Computed values

Ru(0001) with 4.0 O per nm² on its terrace, etch step *RuO + *O → RuO2(g) (the Ru is an adatom, and takes O from the terrace), 1.01 nm² cell by r2SCAN+rVV10 -> interatomic Ru-O distance in the activated complex (bond made by the reaction) 2.50 Å, Ru–O separation at the saddle point (shortest of 3 bonds broken in the reaction) 2.01 Å, length of the longest of 3 scissile Ru-O bonds in the transition-state geometry 2.10 Å, lower-bound estimate of the imaginary harmonic frequency at the transition state 197 1/cm
methylated amorphous SiO2 (a model of SiOCH), with 2.8 Si-CH3 and 1.4 OH per nm², reaction Ru(dmbd)(CO)3 → Ru(dmbd)(CO)2* + CO (Ru(dmbd)(CO)3 = tricarbonyl(2,3-dimethylbutadiene)ruthenium), 1.45 nm² cell by r2SCAN+rVV10 (remark: one patch of a glass that a learned potential made; the slab may have a lower form) -> Ru–O separation at the saddle point for the bond that forms 2.64 Å, dTS(Ru–C) of the bond cleaved in the reaction 2.55 Å, lower bound on the imaginary frequency along the reaction coordinate at the transition state 97 1/cm